Relaxed structures from a DFT study of N on Se's site at the Se core of the 30° Shockley partial in ZnSe (F-43m)

They can include metastable forms and reference structures, such as a clean host or a free molecule. Learned potentials proposed many of the starting structures, and made any amorphous part.

The defect in the dipole's cell (NSe287Zn288, charge +3, net moment 0.3 μB), relaxed in r2SCAN:
576
Lattice="21.4935 -19.6491 0.9503 20.2659 19.6491 -1.1305 0 0 16.0278" pbc="T T T"
Se 11.009 9.383 -0.508
Zn 27.235 10.259 -0.55
Se 27.221 12.7 -0.529
Se 15.694 6.119 -0.352
Zn 24.958 6.971 -0.418
Se 17.99 9.39 -0.372
Se 24.937 9.415 -0.446
Zn 13.333 10.195 -0.419
Zn 20.303 10.21 -0.38
Se 13.355 12.666 -0.425
Se 20.316 12.666 -0.367
Zn 15.684 13.47 -0.361
Zn 22.629 13.493 -0.412
Se 22.688 15.948 -0.355
Zn 15.758 3.664 -0.259
Zn 22.726 3.682 -0.258
Se 22.665 6.129 -0.346
Zn 18.011 6.933 -0.33
Zn 18.075 16.763 -0.278
Se 20.434 2.851 -0.224
Se 25.24 -0.43 -0.061
Zn 20.59 0.404 -0.07
Zn 27.487 0.461 -0.092
Se 18.291 -0.415 -0.047
Zn 13.575 0.41 -0.044
Se 16.131 -3.674 0.138
Se 23.111 -3.69 0.102
Zn 18.437 -2.864 0.086
Zn 25.424 -2.889 0.131
Se 11.247 -0.406 0.051
Se 30.202 -3.628 0.239
Zn 11.475 -2.849 0.204
Se 27.864 -6.957 0.268
Se 13.895 -6.934 0.309
Zn 30.184 -6.129 0.34
Zn 9.236 -6.066 0.467
Se 9.17 -3.605 0.459
Zn 32.553 -2.909 0.576
Se 37.236 -3.714 0.658
Zn 4.738 -2.87 0.694
Se 5.031 -0.431 0.802
Se 39.71 -0.426 0.812
Se 32.773 -0.413 0.852
Zn 2.7 0.404 0.931
Zn 37.425 0.422 0.856
Se 37.601 2.87 1.051
Zn 5.197 3.604 1.23
Zn 33.086 3.801 1.194
Se 33.067 6.22 1.256
Zn 30.742 0.67 1.401
Se 30.759 3.037 1.445
Zn 28.411 7.035 1.443
Se 28.402 9.466 1.442
Zn 7.526 6.902 1.456
Zn 26.08 13.528 1.491
Se 9.876 2.725 1.572
Se 12.18 6.08 1.581
Se 26.132 6.16 1.581
Zn 14.501 6.911 1.639
Se 14.5 9.378 1.59
Se 21.468 9.397 1.62
Zn 16.82 10.195 1.629
Zn 23.772 10.23 1.564
Se 16.844 12.659 1.639
Se 23.778 12.68 1.582
Zn 19.165 13.481 1.642
Zn 12.191 3.605 1.671
Zn 26.161 3.722 1.661
Se 19.186 6.121 1.678
Zn 21.492 6.945 1.655
Se 19.232 15.94 1.709
Zn 21.557 16.774 1.668
Se 16.943 2.853 1.76
Se 23.897 2.853 1.753
Zn 19.252 3.669 1.766
Se 21.768 -0.425 1.944
Se 28.708 -0.409 1.936
Zn 17.08 0.406 1.925
Zn 24.055 0.408 1.923
Se 14.769 -0.409 1.959
Zn 9.796 0.238 2.025
Se 24.325 -16.795 2.105
Zn 19.66 -15.946 2.134
Se 19.612 -3.682 2.095
Zn 14.932 -2.855 2.121
Zn 21.922 -2.877 2.09
Se 19.711 -13.495 2.208
Zn 22.035 -12.679 2.205
Se 22.047 -10.223 2.219
Zn 17.413 -9.387 2.24
Zn 24.371 -9.423 2.249
Se 24.356 -6.959 2.204
Se 17.372 -6.939 2.214
Zn 19.686 -6.135 2.179
Se 12.627 -3.658 2.228
Se 26.636 -3.684 2.156
Zn 28.958 -2.897 2.199
Se 26.696 -13.568 2.256
Zn 15.122 -12.631 2.281
Se 15.097 -10.193 2.309
Zn 26.676 -6.159 2.256
Zn 12.713 -6.103 2.303
Se 29.026 -10.271 2.351
Zn 31.34 -9.434 2.429
Zn 10.439 -9.347 2.44
Se 31.353 -6.951 2.364
N 8.109 -0.623 2.446
Se 10.4 -6.901 2.451
Zn 33.688 -6.172 2.522
Zn 8.08 -2.563 2.517
Se 33.736 -3.693 2.581
Se 5.855 -3.681 2.684
Zn 36.089 -2.896 2.664
Se 36.246 -0.429 2.842
Zn 40.923 0.416 2.8
Se 1.471 -0.418 2.906
Zn 6.429 0.262 2.853
Zn 33.997 0.467 2.876
Zn 36.488 3.722 3.066
Se 6.377 2.758 3.231
Se 34.163 2.894 3.173
Zn 31.905 7.043 3.267
Se 29.59 6.241 3.431
Zn 8.692 3.607 3.505
Zn 29.556 3.829 3.462
Se 8.695 6.077 3.482
Se 11.013 9.388 3.497
Zn 27.23 10.258 3.457
Se 27.214 12.696 3.483
Zn 11.014 6.914 3.566
Zn 24.955 6.969 3.587
Se 17.988 9.388 3.635
Se 24.933 9.413 3.561
Zn 13.336 10.198 3.584
Zn 20.302 10.209 3.625
Se 13.358 12.669 3.579
Se 20.315 12.665 3.641
Zn 15.688 13.473 3.641
Zn 22.626 13.495 3.595
Se 13.426 2.847 3.701
Se 27.336 2.888 3.668
Zn 15.746 3.661 3.743
Zn 22.723 3.68 3.747
Se 15.691 6.116 3.654
Se 22.662 6.127 3.659
Zn 18.007 6.931 3.674
Se 22.679 15.949 3.666
Zn 18.084 16.767 3.718
Se 20.43 2.848 3.779
Se 18.276 -0.416 3.932
Se 25.241 -0.431 3.942
Zn 13.55 0.403 3.934
Zn 20.579 0.4 3.926
Zn 27.487 0.462 3.913
Se 11.24 -0.423 4.015
Se 20.816 -16.781 4.121
Zn 23.153 -15.967 4.11
Se 16.115 -3.674 4.122
Se 23.112 -3.691 4.106
Zn 18.423 -2.865 4.081
Zn 25.425 -2.889 4.137
Se 23.197 -13.51 4.197
Zn 18.57 -12.664 4.216
Zn 25.531 -12.712 4.244
Se 18.567 -10.214 4.238
Zn 20.886 -9.405 4.22
Se 20.857 -6.951 4.185
Zn 23.175 -6.151 4.196
Zn 16.197 -6.122 4.211
Se 30.202 -3.628 4.246
Zn 11.461 -2.848 4.247
Se 16.25 -13.483 4.27
Se 25.54 -10.245 4.255
Zn 13.93 -9.372 4.313
Zn 27.865 -9.437 4.34
Se 27.865 -6.957 4.275
Se 13.885 -6.929 4.293
Zn 30.184 -6.129 4.347
Se 11.612 -10.171 4.421
Zn 9.231 -6.079 4.463
Se 9.162 -3.632 4.473
Zn 32.553 -2.909 4.581
Se 37.242 -3.711 4.66
Zn 4.725 -2.854 4.705
Se 4.96 -0.409 4.786
Se 39.73 -0.421 4.786
Zn 37.439 0.422 4.849
Se 32.771 -0.413 4.856
Zn 2.652 0.416 4.912
Se 37.606 2.87 5.055
Zn 5.17 3.647 5.192
Zn 33.085 3.799 5.194
Se 33.066 6.218 5.247
Zn 30.739 0.669 5.404
Se 30.757 3.036 5.448
Zn 28.411 7.025 5.448
Se 28.402 9.455 5.445
Zn 7.526 6.905 5.467
Zn 26.062 13.489 5.504
Se 9.912 2.799 5.574
Se 12.194 6.108 5.591
Se 26.131 6.155 5.585
Zn 14.514 6.925 5.647
Se 14.503 9.388 5.597
Se 21.46 9.39 5.627
Zn 16.823 10.199 5.634
Zn 23.765 10.215 5.572
Se 16.841 12.661 5.645
Se 23.76 12.663 5.594
Zn 19.159 13.482 5.648
Zn 12.229 3.645 5.682
Zn 26.161 3.717 5.666
Se 19.182 6.119 5.684
Zn 21.489 6.939 5.661
Se 19.216 15.941 5.716
Zn 21.534 16.782 5.675
Se 23.896 2.85 5.756
Se 16.943 2.853 5.762
Zn 19.253 3.667 5.77
Se 14.792 -0.412 5.933
Se 21.767 -0.426 5.939
Se 28.705 -0.41 5.942
Zn 17.099 0.406 5.916
Zn 24.054 0.405 5.925
Zn 10.101 0.367 6.031
Se 24.307 -16.785 6.114
Zn 19.667 -15.948 6.13
Se 19.609 -3.682 6.089
Zn 14.947 -2.857 6.119
Zn 21.92 -2.879 6.091
Se 19.714 -13.496 6.21
Zn 22.039 -12.682 6.199
Se 22.047 -10.225 6.223
Zn 17.411 -9.388 6.241
Se 24.355 -6.96 6.21
Se 17.37 -6.94 6.21
Zn 19.684 -6.135 6.18
Se 12.649 -3.684 6.23
Se 26.635 -3.684 6.163
Zn 28.958 -2.897 6.205
Se 26.687 -13.537 6.253
Zn 15.121 -12.633 6.281
Se 15.095 -10.195 6.303
Zn 24.372 -9.424 6.25
Zn 26.675 -6.159 6.263
Zn 12.719 -6.128 6.303
Se 29.026 -10.267 6.361
Zn 10.443 -9.372 6.436
Zn 31.341 -9.434 6.436
Se 31.354 -6.951 6.37
Se 10.408 -6.931 6.44
Zn 33.688 -6.172 6.527
Se 33.736 -3.692 6.586
Zn 8.095 -2.843 6.553
Se 5.809 -3.722 6.707
Zn 36.088 -2.894 6.664
Se 36.246 -0.426 6.834
Zn 40.895 0.42 6.798
Se 1.437 -0.409 6.902
Zn 6.002 0.429 6.856
Zn 33.997 0.47 6.877
Se 8.167 -0.523 7.139
Zn 36.486 3.724 7.067
Se 6.297 2.854 7.24
Se 34.159 2.898 7.177
Zn 31.91 7.017 7.268
Se 29.59 6.229 7.436
Zn 8.668 3.575 7.505
Zn 29.555 3.818 7.469
Se 8.686 6.058 7.495
Se 11.008 9.384 7.506
Zn 27.231 10.23 7.464
Se 27.224 12.667 7.489
Zn 11.004 6.909 7.575
Zn 24.955 6.958 7.593
Se 17.985 9.388 7.642
Se 24.93 9.401 7.567
Zn 13.332 10.195 7.591
Zn 20.298 10.205 7.632
Se 13.352 12.666 7.586
Se 20.302 12.661 7.649
Zn 15.681 13.471 7.647
Zn 22.611 13.488 7.603
Se 13.453 2.845 7.711
Se 27.333 2.883 7.674
Se 15.696 6.122 7.663
Se 22.662 6.123 7.665
Zn 18.013 6.933 7.682
Se 22.647 15.943 7.675
Zn 18.063 16.767 7.722
Se 20.435 2.848 7.783
Zn 15.768 3.67 7.753
Zn 22.727 3.676 7.752
Se 18.298 -0.416 7.926
Se 25.236 -0.432 7.949
Zn 20.596 0.4 7.927
Zn 27.484 0.457 7.92
Zn 13.704 0.407 7.962
Se 20.801 -16.778 8.129
Zn 23.134 -15.955 8.115
Se 16.134 -3.68 8.118
Se 23.108 -3.691 8.111
Zn 18.439 -2.865 8.083
Zn 25.421 -2.891 8.143
Se 11.432 -0.446 8.072
Se 23.19 -13.501 8.203
Zn 18.568 -12.662 8.217
Zn 25.522 -12.703 8.248
Se 18.563 -10.212 8.243
Zn 20.883 -9.404 8.222
Se 20.853 -6.949 8.19
Zn 23.172 -6.151 8.202
Zn 16.206 -6.129 8.213
Se 16.247 -13.48 8.275
Se 25.538 -10.237 8.263
Zn 13.936 -9.391 8.316
Zn 27.864 -9.432 8.347
Se 27.865 -6.953 8.283
Se 13.898 -6.949 8.291
Se 30.203 -3.626 8.253
Zn 11.528 -2.879 8.261
Se 11.622 -10.203 8.413
Zn 30.185 -6.127 8.353
Zn 9.272 -6.188 8.491
Se 9.252 -3.756 8.531
Zn 32.556 -2.907 8.588
Se 37.227 -3.713 8.666
Zn 4.689 -2.87 8.716
Se 39.7 -0.42 8.784
Se 4.809 -0.412 8.859
Se 32.778 -0.411 8.863
Zn 37.416 0.425 8.85
Zn 2.526 0.431 8.953
Se 37.594 2.873 9.061
Zn 5.117 3.685 9.225
Zn 33.086 3.799 9.204
Se 33.063 6.219 9.263
Zn 30.743 0.667 9.413
Se 30.757 3.034 9.457
Zn 7.519 6.908 9.47
Zn 28.409 7.005 9.455
Se 28.404 9.433 9.453
Zn 26.057 13.448 9.502
Se 9.903 2.758 9.588
Se 12.187 6.094 9.596
Se 26.127 6.145 9.593
Se 14.496 9.382 9.604
Se 21.458 9.387 9.634
Zn 16.817 10.194 9.642
Zn 23.763 10.203 9.577
Se 23.751 12.65 9.596
Zn 12.237 3.632 9.684
Zn 26.159 3.709 9.675
Se 19.188 6.122 9.691
Zn 14.51 6.919 9.654
Zn 21.494 6.938 9.668
Se 16.83 12.656 9.652
Zn 19.146 13.476 9.656
Se 19.186 15.935 9.723
Zn 21.496 16.774 9.682
Se 23.893 2.846 9.765
Se 16.965 2.858 9.769
Zn 19.27 3.673 9.778
Se 28.706 -0.41 9.949
Zn 17.178 0.415 9.933
Zn 24.052 0.402 9.935
Se 14.893 -0.421 9.958
Se 21.762 -0.426 9.953
Se 24.265 -16.774 10.133
Zn 19.652 -15.94 10.135
Se 19.608 -3.68 10.102
Zn 15.002 -2.867 10.13
Zn 21.92 -2.878 10.101
Zn 10.306 0.385 10.076
Se 19.708 -13.49 10.216
Zn 22.032 -12.674 10.206
Se 22.044 -10.219 10.229
Se 24.353 -6.956 10.217
Se 17.367 -6.938 10.223
Zn 19.683 -6.134 10.189
Se 12.716 -3.722 10.232
Se 26.634 -3.682 10.17
Zn 28.958 -2.897 10.212
Se 26.67 -13.512 10.272
Zn 15.12 -12.634 10.291
Se 15.092 -10.195 10.318
Zn 17.41 -9.387 10.251
Zn 24.369 -9.421 10.259
Zn 12.752 -6.166 10.312
Zn 26.674 -6.157 10.27
Se 29.024 -10.265 10.367
Zn 10.464 -9.452 10.442
Zn 31.339 -9.432 10.443
Se 10.46 -7.024 10.447
Se 31.352 -6.949 10.378
Zn 33.687 -6.171 10.535
Se 33.735 -3.691 10.595
Zn 8.107 -3.066 10.571
Se 5.785 -3.754 10.702
Zn 36.086 -2.892 10.676
Zn 40.822 0.429 10.812
Se 1.342 -0.415 10.927
Se 36.251 -0.425 10.851
Zn 5.819 0.455 10.901
Zn 34 0.469 10.889
Zn 36.484 3.725 11.079
Se 8.058 -0.603 11.165
Se 6.296 2.843 11.238
Se 34.158 2.898 11.188
Zn 31.91 7.02 11.291
Se 29.59 6.23 11.449
Zn 8.69 3.579 11.53
Zn 29.556 3.819 11.479
Se 8.683 6.056 11.495
Se 11.006 9.384 11.511
Zn 27.228 10.214 11.47
Se 27.225 12.649 11.488
Zn 11.004 6.91 11.579
Zn 24.954 6.954 11.602
Se 17.985 9.389 11.649
Se 24.927 9.395 11.574
Zn 13.331 10.195 11.6
Zn 20.298 10.201 11.64
Se 13.352 12.666 11.594
Zn 22.603 13.471 11.608
Se 13.473 2.854 11.712
Se 27.334 2.884 11.684
Se 15.701 6.128 11.668
Se 22.661 6.121 11.675
Zn 18.017 6.935 11.689
Se 20.295 12.655 11.654
Zn 15.681 13.471 11.658
Se 22.616 15.925 11.671
Zn 18.064 16.769 11.742
Se 20.436 2.849 11.796
Zn 15.785 3.679 11.756
Zn 22.727 3.676 11.763
Zn 20.599 0.402 11.95
Zn 27.485 0.458 11.928
Se 11.538 -0.473 12.021
Se 18.3 -0.412 11.971
Se 25.236 -0.431 11.958
Zn 13.79 0.427 11.955
Se 20.775 -16.772 12.139
Zn 23.104 -15.939 12.131
Se 23.108 -3.69 12.12
Zn 18.447 -2.862 12.102
Se 23.179 -13.489 12.215
Zn 18.568 -12.662 12.229
Zn 20.883 -9.404 12.233
Se 20.853 -6.948 12.199
Zn 23.172 -6.151 12.211
Zn 16.209 -6.127 12.233
Se 16.141 -3.677 12.152
Zn 11.59 -2.923 12.241
Zn 25.421 -2.89 12.151
Se 16.246 -13.479 12.285
Zn 25.511 -12.693 12.272
Se 18.563 -10.211 12.252
Se 25.535 -10.23 12.275
Zn 13.935 -9.39 12.336
Se 27.864 -6.954 12.29
Se 13.9 -6.946 12.326
Se 30.202 -3.626 12.26
Zn 27.863 -9.433 12.356
Zn 30.184 -6.127 12.362
Se 11.619 -10.199 12.457
Zn 9.301 -6.315 12.475
Se 9.349 -3.891 12.46
Zn 32.555 -2.908 12.597
Se 37.228 -3.712 12.678
Zn 4.647 -2.907 12.713
Se 4.658 -0.442 12.838
Se 39.707 -0.419 12.831
Se 32.776 -0.412 12.873
Zn 37.421 0.422 12.876
Zn 2.414 0.457 12.961
Se 37.593 2.872 13.073
Zn 5.126 3.671 13.237
Zn 33.086 3.798 13.216
Se 33.066 6.218 13.279
Zn 30.743 0.668 13.422
Se 30.758 3.035 13.467
Zn 7.52 6.9 13.48
Zn 28.411 7.019 13.466
Se 28.404 9.448 13.467
Zn 26.066 13.469 13.5
Se 8.133 -0.603 13.616
Se 9.954 2.808 13.579
Se 12.2 6.121 13.6
Se 26.13 6.153 13.603
Se 14.503 9.393 13.611
Se 21.462 9.39 13.641
Zn 23.767 10.211 13.585
Se 23.761 12.659 13.597
Zn 12.27 3.668 13.685
Zn 26.161 3.716 13.684
Se 19.187 6.122 13.7
Zn 14.522 6.933 13.661
Zn 21.492 6.94 13.677
Zn 16.824 10.201 13.651
Se 16.838 12.662 13.661
Zn 19.157 13.479 13.667
Se 19.207 15.938 13.734
Zn 21.522 16.775 13.701
Se 23.896 2.85 13.775
Se 16.954 2.858 13.783
Zn 19.261 3.672 13.789
Zn 24.056 0.405 13.946
Se 14.83 -0.406 14.02
Se 21.768 -0.425 13.969
Se 28.707 -0.41 13.957
Zn 10.378 0.415 13.952
Zn 17.13 0.413 13.968
Se 24.258 -16.765 14.134
Se 19.612 -3.681 14.118
Zn 21.923 -2.877 14.112
Zn 19.65 -15.94 14.157
Se 19.707 -13.49 14.229
Zn 22.032 -12.676 14.227
Se 22.044 -10.221 14.24
Se 24.353 -6.958 14.226
Se 17.371 -6.939 14.238
Zn 19.686 -6.134 14.2
Se 26.634 -3.682 14.177
Zn 14.986 -2.853 14.154
Zn 28.957 -2.897 14.22
Se 26.672 -13.526 14.281
Zn 15.122 -12.633 14.303
Se 15.095 -10.194 14.333
Zn 17.412 -9.388 14.262
Zn 24.369 -9.422 14.275
Zn 26.674 -6.157 14.278
Zn 12.734 -6.138 14.335
Se 12.692 -3.69 14.276
Se 29.024 -10.272 14.373
Se 31.352 -6.953 14.385
Zn 8.133 -3.036 14.371
Zn 10.454 -9.403 14.483
Zn 31.339 -9.436 14.451
Se 10.433 -6.965 14.518
Zn 33.687 -6.173 14.544
Se 33.735 -3.694 14.603
Se 5.814 -3.732 14.667
Zn 36.086 -2.895 14.687
Zn 5.93 0.43 14.722
Se 36.246 -0.428 14.866
Zn 40.871 0.423 14.856
Zn 33.998 0.468 14.899
Se 1.404 -0.418 14.997
Zn 36.484 3.724 15.09
Se 6.356 2.8 15.212
Se 34.16 2.896 15.198
Zn 31.909 7.03 15.3
Zn 29.557 3.825 15.487
Se 8.69 6.053 15.499
Se 29.591 6.237 15.458
Zn 8.73 3.574 15.551
Zn 11.007 6.908 15.592
Se 13.437 2.851 15.725
Se 27.336 2.887 15.692
Se 20.795 -16.775 16.15
Zn 23.129 -15.953 16.157
Se 23.187 -13.5 16.229
Zn 18.568 -12.663 16.241
Zn 20.884 -9.404 16.243
Se 20.856 -6.949 16.208
Zn 16.205 -6.123 16.241
Zn 23.174 -6.15 16.22
Se 16.248 -13.481 16.295
Zn 25.523 -12.712 16.292
Se 18.565 -10.212 16.262
Se 25.539 -10.245 16.284
Zn 13.935 -9.377 16.345
Zn 27.863 -9.436 16.362
Se 11.621 -10.187 16.471
